Task: estimate the DFT-LDA result for 1T-chromium ditelluride (P-3m1).
Answer: lowest optical phonon frequency at Γ (imaginary shown as negative) 108.4 1/cm

Task: estimate the PET-MAD-S 1.6 (machine-learned potential) result for In2Ga3AlP6 (Pmm2).
Answer: lowest optical phonon frequency at Γ (imaginary shown as negative) 58.49 1/cm, Tr(κ$_L$)/3 at 300 K 28.69 W m-1 K-1 and isotopically pure lattice thermal conductivity κ$_{pure}$ at 300 K, averaged over x, y and z 29.19 W m-1 K-1

Q: What does GFN1-xTB (tight binding) give for Pb$_3$CaTe$_4$ (Cmmm)?
A: The lowest optical phonon frequency at Γ (imaginary shown as negative) is 26.80 1/cm.

Q: What does r²SCAN give for SnTaF6 (Fm-3m) (on the lattice of FeTaF6)?
A: The lowest optical phonon frequency at Γ (imaginary shown as negative) is -201.1 1/cm.

Q: What does PET-MAD-S 1.6 (machine-learned potential) give for nickel monosilicide (Pmmn)?
A: The lowest optical phonon frequency at Γ (imaginary shown as negative) is 128.8 1/cm.

Q: What does r²SCAN give for FrOsF$_6$ (R-3m) (+1% biaxial strain in the (10-10) plane)?
A: The lowest optical phonon frequency at Γ (imaginary shown as negative) is -32.96 1/cm.

Q: What does MACE-MPA-0 (machine-learned potential) give for AgNiPb4 (P4/mmm)?
A: The lowest optical phonon frequency at Γ (imaginary shown as negative) is 19.42 1/cm.

Q: What does PET-MAD-S 1.6 (machine-learned potential) give for Zr$_2$Ti$_3$VO$_2$ (Imm2) (-2.4% uniaxial strain along [010])?
A: The lowest optical phonon frequency at Γ (imaginary shown as negative) is 118.4 1/cm.

Task: estimate the r²SCAN result for Cu3Au-type TiIr$_3$ (+2% biaxial strain in the (111) plane, other dimensions held).
Answer: lowest optical phonon frequency at Γ (imaginary shown as negative) 112.4 1/cm

Q: What does r²SCAN give for Ti2CSi (P63/mmc)?
A: The lowest optical phonon frequency at Γ (imaginary shown as negative) is 121.2 1/cm.

Task: estimate the HSE12s result for AuZn (P-6m2).
Answer: lowest optical phonon frequency at Γ (imaginary shown as negative) 139.9 1/cm

Task: estimate the GGA-PBEsol result for epsilon-tricobalt nitride (-2.25% biaxial strain in the (11-20) plane).
Answer: lowest optical phonon frequency at Γ (imaginary shown as negative) 156.4 1/cm